Simulation summary

Task: estimate the CCSD(T)//ωB97X-D3(BJ) result for the gas-phase ligand exchange Pt(CH2CHCH2)2 + SiCl(CH3)3 → Pt(CH2CHCH2)Cl + Si(CH2CHCH2)(CH3)3 (remark: not checked against measurements).
Answer: heat of reaction ΔH at 298 K 89.0 kJ mol⁻¹

Q: What does r2SCAN-D4//ωB97X-D3(BJ) give for the protolytic elimination of HF from SiF4 + PH3 to form PH2SiF3 in the gas phase?
A: The heat of reaction ΔH at 298 K is 130.7 kJ mol⁻¹.